Crystal & Symmetry & Case & Theory & Remark & Highest phonon wavenumber at q = 0 (without LO–TO splitting) [cm-1] \\
\hline
Y$_6$AlGaN$_2$ & No. 225 & - & r2SCAN & without LO-TO splitting & 441 \\
Ba$_2$CuO$_2$F$_2$ & No. 139 & under +5.4% shear between [110] and [001] & r2SCAN & without LO-TO splitting & 529 \\